DFT results

Li<sub>2</sub>NaSb in No. 225, neutral Li-on-Sb antisite (Li<sub>Sb</sub>), 32-atom cell
functional: optB86b-vdW
remark: doubtful: the moment doesn't fit the electron count, so bands are partly filled on this k-mesh
total spin magnetic moment of the cell: 0.817 μ_B
highest spin moment of any atom: 0.044 μ_B

Al<sub>7</sub>As<sub>6</sub>N in No. 146, neutral As self-interstitial (As<sub>i</sub>), 42-atom cell
functional: r²SCAN
total spin magnetic moment of the cell: 1.001 μ_B
highest spin moment of any atom: 0.114 μ_B

HfO<sub>8</sub>SrV<sub>2</sub> in No. 2, neutral vacancy on the O sublattice (v<sub>O</sub>) (site 2 of 3), 36-atom cell
functional: r²SCAN
remark: doubtful: two programs disagree under PBEsol
total spin magnetic moment of the cell: 2 μ_B
highest spin moment of any atom: 1.264 μ_B

Ba<sub>3</sub>NiO<sub>4</sub> in No. 167, Ta-on-Ni substitution (Ta<sub>Ni</sub>), 1 in 4
functional: r2SCAN+rVV10
total spin magnetic moment of the cell: 5 μ_B
highest spin moment of any atom: 1.302 μ_B

Ge2VF8 in C2/m, neutral F vacancy (next to 1 Ge), 33-atom cell
functional: r2SCAN+D3(BJ)
total spin magnetic moment of the cell: 4 μ_B
highest spin moment of any atom: 1.241 μ_B

CoSc in No. 221, Al-on-Co substitution (Al<sub>Co</sub>), 1 in 16
functional: r2SCAN+rVV10
remark: doubtful
total spin magnetic moment of the cell: 5.987 μ_B

CrCsTe<sub>2</sub> in No. 160, neutral vacancy on the Cr sublattice (V<sub>Cr</sub>), 28-atom cell
functional: GGA-PBEsol
remark: doubtful: the moment doesn't fit the electron count, so bands are partly filled on this k-mesh
total spin magnetic moment of the cell: 15.44 μ_B
highest spin moment of any atom: 2.968 μ_B

Cd<sub>2</sub>MgSSe<sub>2</sub> in No. 44, As-on-Se substitution (As<sub>Se</sub>), 1 in 10
functional: GGA-PBEsol
remark: doubtful: the moment doesn't fit the electron count, so bands are partly filled on this k-mesh
total spin magnetic moment of the cell: 0.780 μ_B
highest spin moment of any atom: 0.224 μ_B

GeInS<sub>3</sub>, Zn-on-In substitution (Zn<sub>In</sub>) in a sheet, 1 in 8
functional: r2SCAN+D3(BJ)-ATM
total spin magnetic moment of the cell: 1 μ_B
highest spin moment of any atom: 0.043 μ_B

CaH<sub>6</sub>IrNa in No. 216, neutral H self-interstitial (H<sub>i</sub>), 72-atom cell
functional: r2SCAN+D3(BJ)
remark: doubtful
total spin magnetic moment of the cell: 0.000 μ_B
highest spin moment of any atom: 0.000 μ_B

InAl3BAs5 in R3m, Pb substituting for In, 1 in 4
functional: PBEsol+D3(BJ)
remark: doubtful: the moment doesn't fit the electron count, so bands are partly filled on this k-mesh
total spin magnetic moment of the cell: 0.555 μ_B
highest spin moment of any atom: 0.120 μ_B

cubic pyrochlore Ca<sub>2</sub>O<sub>7</sub>Ta<sub>2</sub>, H-on-O substitution (H<sub>O</sub>) (next to 4 Ca), 1 in 28
functional: GGA-PBEsol
remark: doubtful: the moment doesn't fit the electron count, so bands are partly filled on this k-mesh
total spin magnetic moment of the cell: 0.775 μ_B
highest spin moment of any atom: 0.100 μ_B

Sr4Hf3ZrO12 in P-1, N substituting for O (site 6 of 6), 1 in 24
functional: r2SCAN+D3(BJ)
total spin magnetic moment of the cell: 1 μ_B
highest spin moment of any atom: 0.696 μ_B

CsCu<sub>3</sub>S<sub>2</sub> in No. 164, As-on-S substitution (As<sub>S</sub>), 1 in 12
functional: r²SCAN
remark: doubtful: the moment doesn't fit the electron count, so bands are partly filled on this k-mesh
total spin magnetic moment of the cell: 0.556 μ_B
highest spin moment of any atom: 0.081 μ_B

β-FeSi<sub>2</sub>, Co-on-Fe substitution (Co<sub>Fe</sub>) (site 2 of 2), 1 in 8
functional: r²SCAN
total spin magnetic moment of the cell: 1 μ_B
highest spin moment of any atom: 0.390 μ_B

GeNaO<sub>5</sub>Sb in No. 15, Ga-on-Ge substitution (Ga<sub>Ge</sub>), 1 in 6
functional: GGA-PBEsol
total spin magnetic moment of the cell: 0.946 μ_B
highest spin moment of any atom: 0.158 μ_B